DFT results

C4H7N3Te2 (space group P21/c) / HSE06+D3 / d_avg (Te site to first-shell neighbours): 2.049 Å
C6H6Te6 (space group P21/c) / r2SCAN+D3(BJ) / d_avg (Te site to first-shell neighbours): 2.148 Å
KMgCuTe2 (space group P2/c) / DFT (PBEsol) / d_avg (Te site to first-shell neighbours): 2.422 Å
LiIn2Te3I (space group Cm) / hybrid DFT (HSE06) / d_avg (Te site to first-shell neighbours): 2.795 Å
Sc3BiTe5Se (space group P21/m) / DFT (r2SCAN) (remark: doubtful: the result may have an error that comes from the set-up or the analysis) / d_avg (Te site to first-shell neighbours): 3.040 Å
Fe3Te4 (space group C2/m) / DFT (PBEsol) (remark: not the ground state) / d_avg (Te site to first-shell neighbours): 2.594 Å